crystal & symmetry & system & theory & result \\
\hline
ScInN2 & R-3m & - & PET-OMAD-S (machine-learned potential) & Voigt–Reuss–Hill shear modulus 113.1 GPa; Young's modulus (Voigt–Reuss–Hill average) 281.6 GPa; C$_{11}$ 358.4 GPa; C$_{12}$ 108.5 GPa; C$_{13}$ 94.50 GPa; C$_{33}$ 346.1 GPa \\
HfAu2 & P6/mmm & on the lattice of HfCu2 & LDA & DOS within ~0.2 eV of E$_F$ 0.439 states/eV per atom; ⟨v$_F$⟩ 6.301 10⁵ m/s \\
Sc2B2AlN5 & R3m & - & PBEsol & calculated minimum direct energy gap 1.358 eV \\
monoclinic tungsten(IV) oxide & C2/c, #15 & - & rVV10 & calculated bandgap 0.00 eV \\
monoclinic AsGaInN & Pm, #6 & - & r2SCAN & volume per atom 19.0 Å³/atom \\
Ca3ZnO4 & Cmmm & - & PBEsol+U & volume per atom 12.5 Å³/atom \\
rhombohedral trimagnesium dinitride & R-3c, #167 & ε_[0001] = +0.5%, uniaxial & PET-MAD-S 1.6+D3(BJ) (machine-learned potential) & lattice thermal conductivity at room temperature, averaged over x, y and z 16.37 W/(m K); basal-plane (⊥ c) lattice thermal conductivity at room temperature 15.62 W/(m K); c-axis lattice thermal conductivity at room temperature 17.86 W/(m K); orientation-averaged phonon thermal conductivity at room temperature for isotopically pure material 17.06 W/(m K) \\
cubic InSbSn & F-43m, #216 & - & PBEsol & lowest ω$_{opt}$(Γ) (< 0 if imaginary) 62.68 cm⁻¹ \\